Calculated properties

transition-state theory on optB88-vdW//r2SCAN+rVV10 predicts that imidazole adsorbed on amorphous SiO2 with 4.1 OH per nm² (1.45 nm² cell) (remark: not checked against measurements; one patch of a glass that a learned potential made; the slab has a lower form) has an Arrhenius activation energy of molecular desorption at 250 °C of 1.35 eV, a log10 of the molecular desorption rate constant in s⁻¹ at 150 °C of 0.9, a log10 of the molecular desorption rate constant in s⁻¹ at 250 °C of 4.0, a log10 of the molecular desorption rate constant in s⁻¹ at 350 °C of 6.1 and a log10 of the molecular desorption rate constant in s⁻¹ at 450 °C of 7.5.
RPBE ΔSCF on r2SCAN+rVV10 geometries gives a C atom (in C8H10ORu; bonded to O and Ru, and to 2 Ru of the surface) of reacted RuCpEt(CO)2 (split into C8H10ORu (on Ru) and CO (on Ru)) on bare (0001)-oriented ruthenium surface (adsorbed at an areal density of 0.99/nm²) (remark: not checked against measurements; other products may be lower) a core-level C 1s binding-energy shift (relative to C bonded to O and Ru in gaseous RuCpEt(CO)2, after adding the adsorbate-free surface's work function) of -2.00 eV.
r2SCAN+rVV10 predicts that a free-standing (111) film of 2 cation layers cut from polar orthorhombic (Pca21) Hf0.5Zr0.5O2 (polar axis c, Hf and Zr in alternate planes, 1×2 cell, with 1 × (O²⁻ added on the positive face and O²⁻ taken off on the negative face) per 91 Å² cell) (remark: not checked against measurements; it may have no barrier to the lower form; only metastable) has a surface stress σ_s parallel to the 7.14 Å side of the cell (+ tensile, − compressive) of 4.14 N/m, a surface stress in the in-plane direction orthogonal to the 7.14 Å edge of the surface cell (positive values tensile) of 1.91 N/m and a magnitude of the surface shear stress along the 7.14 Å cell edge of 0.95 N/m.
HSE06 gives C in an interstitial position in monoclinic hafnium dioxide in P21/c, #14 (spin state with total moment 1 μB for defect charge +1 and 0 μB for defect charge 0) (remark: such barriers missed their lab check, and real ones can be far lower) a classical electron trapping barrier from configuration-coordinate potential energy curves, defect charge +1 before capture of 0.06 eV and an electron capture barrier from Marcus theory (initial charge state +1) of 0.05 eV.
ωB97M-V/SMD//B3LYP-D4 gives the first intermediate in the aqueous cleavage of the Ge-O bond of Ge(OH)3-OSiH3 (a cluster model of SiGe's oxide) by water (3 further explicit waters, in pure water, associative path; at this point: adduct) a WBI of the Ge–O bond to the leaving group of 0.63, a partial charge on the central Ge from IAO population analysis of 1.74 e and an IAO charge on the leaving O of -1.00 e.
ωB97M-V/SMD//B3LYP-D4 gives the aqueous cleavage of the Ge-O bond of Ge(OH)3-OGe(OH)3 (a cluster model of GeO2) by HF2⁻ with NH4⁺ (3 further explicit waters, etchant at 1 mol/L, its parts already together, associative path) (remark: this method missed its lab check) a free energy of the pre-reaction complex with respect to the isolated reactants at 25 °C of 16.7 kJ mol⁻¹, a first transition-state free energy referenced to the reactants at infinite separation (germanium–fluorine bond formation, 25 °C) of 20.7 kJ mol⁻¹, a relative free energy ΔG of the adduct IM1 at 25 °C (separated reactants taken as zero) of 3.0 kJ mol⁻¹, a ΔG(IM2) relative to isolated reactants (adduct, T = 25 °C) of 5.6 kJ mol⁻¹, a relative Gibbs energy of TS3 (Ge-O scission, 25 °C, separated reactants = 0) of 15.2 kJ mol⁻¹ and a relative Gibbs energy of the post-reaction complex (25 °C, separated reactants as zero) of 14.7 kJ mol⁻¹.
r2SCAN+rVV10//rev-vdW-DF2 predicts that the reaction Mo((CH3)3CN)2(N(CH3)2)2* → Mo((CH3)3CN)2(N(CH3)2)* + N(CH3)2* on Mo(110) (remark: this method puts whole depositions too far uphill) has an energy of reaction with all species adsorbed separately of -1.15 eV.
ωB97M(2)//PBE0-D3(BJ) gives the gas-phase reaction [Y(NMe2)3]2 → 2 Y(NMe2)3 (remark: not checked against measurements) a ΔH_diss(298 K) of 249.7 kJ mol⁻¹.
r2SCAN+rVV10 predicts that polar orthorhombic Hf0.5Zr0.5O2 (space group 29) with cation-site Al at 6.25% and compensating O vacancies on 1.56% of the O sublattice (in-plane lattice fixed to the polar phase's (001) plane at +2% biaxial strain, most stable orientation of this phase, one Hf15Zr15Al2O63 special quasirandom structure) has a mean Bader net atomic charge on aluminum of 2.59 e, a mean Bader net atomic charge on hafnium of 2.73 e, a mean Bader net atomic charge on zirconium of 2.69 e and a mean Bader net atomic charge on oxygen of -1.37 e.
r2SCAN predicts that Rh substituting for Hf in amorphous Hf41Si11N48 (average over sites) (remark: a learned potential made the glass) has a Rh Bader charge of -0.26 e, a Bader volume of Rh of 18.9 Å³, a magnetic moment of the rhodium atom, m(Rh) of 0.0 μ_B and a distance from Rh to its nearest neighbor of 2.16 Å.
PBE0-D3(BJ) on r2SCAN+rVV10 geometries gives the reaction Zr-O + NH3 → Zr-NH2 + H-O of one molecule with one Zr-O bond in amorphous ZrO2 (at one 2.03 Å bond picked for a low transition state, with the attacked Zr bonded to 7 O, and the leaving O to 3 Zr at angles of 106° and 110° to the bond) (remark: barely checked against measurements; a learned potential made the glass; other bonds change too; probably about 0.2 eV too low, to judge by coupled cluster on molecules; the search is unsure in glasses with a metal; the attacked bond doesn't fully break) a transition state energy E_TS (referenced to the free gas and pristine glass) of 0.13 eV.
rev-vdW-DF2 gives I atom transfer from adsorbed SiI2 to the Si-terminated NbSi2(10-12) surface, leaving SiI* (remark: this method missed its lab check) an energy of the activated complex relative to the reactant in the gas phase of -2.35 eV.
a collision-limit estimate on ωB97M-V//PBE0-D3(BJ) gives the gas-phase reaction Zr(SiMe3)(NMe2)3 → Zr(NMe2)3 + SiMe3 (remark: not checked against measurements) an upper-limit estimate of log10(k_∞ / s⁻¹) at T = 200 °C of -10.2, an upper-limit estimate of log10(k_∞ / s⁻¹) at T = 300 °C of -5.0 and an upper-limit estimate of log10(k_∞ / s⁻¹) at T = 400 °C of -1.3.
LC-ωPBE gives a •N≡Si2Ga center near the Si3N4 interface with polar GaN surfaces (1.1 Å into the amorphous Si3N4 from interface 1, the Ga face, (0001), of GaN against Si3N4, total charge 0, reaction: N• + H2 → N-H + H) (remark: one path at one site in one model; the released atom ends up bonded, not free; an end point may not be fully relaxed; more than one step, with one saddle converged; not checked against measurements) a ΔE_TS vs. DB⁰ + H2(g) of 2.05 eV.
LDA gives Gd,Sc-codoped m-Hf0.5Zr0.5O2 (P21/c), 6.25% Gd and 6.25% Sc per cation site, compensating V_O on 3.12% of O sites (relaxed lattice parameters and positions (zero stress), one Hf14Zr14Gd2Sc2O62 SQS, no configurational averaging) (remark: not checked against measurements) an average high-frequency dielectric constant ε_∞ of 5.00.
PBEsol (partly with r2SCAN force constants) + T-matrix and Boltzmann transport predicts that Nb substituting for In in bixbyite indium sesquioxide in Ia-3, #206 (In site with C2 symmetry, charge state +2, free-carrier scattering neglected, defect concentration 1 × 10²⁰ cm⁻³) (remark: the same calculation in r2SCAN missed its lab check on dopants that give free carriers; the defect's scattering is probably a little low) has a mean defect-induced phonon scattering rate at 0.5 THz of 0.027 ns⁻¹, a mean defect-induced phonon scattering rate at 1 THz of 0.42 ns⁻¹, a mean defect-induced phonon scattering rate at 1.5 THz of 2.1 ns⁻¹, a mean defect-induced phonon scattering rate at 2 THz of 7.7 ns⁻¹, a mean defect-induced phonon scattering rate at 3 THz of 49 ns⁻¹ and a mean defect-induced phonon scattering rate at 4 THz of 58 ns⁻¹.